Simulation summary

monoclinic ZrO2, substitutional La impurity at the Zr site complexed with a substitutional F impurity at the O site, charge +1, spin 1/2, on the O site with 3 Zr at a mean 2.09 Å, about C1 symmetry, nucleus: Zr with 7 O at 2.02 to 2.37 Å, 2.12 Å from the atom with the most spin by PBEsol on HSE06 geometries (remark: a lower, rearranged state exists) => C_Q(⁹¹Zr) -45.2 MHz, spin-up minus spin-down electron count in the atom's Voronoi cell -0.010 electrons
HfZrO4 (Pc), Al on Zr's site next to Ti on Hf's site, polar orthorhombic phase, Hf and Zr in alternate (001) planes, charge 0, spin 1/2, about C1 symmetry, nucleus: Zr with 7 O at 2.03 to 2.46 Å, 2.46 Å from the atom with the most spin by DD-PBE0 on HSE06 geometries (remark: a lower, rearranged state exists) => C_Q(⁹¹Zr) -36.0 MHz, spin-up minus spin-down electron count in the atom's Voronoi cell -0.007 electrons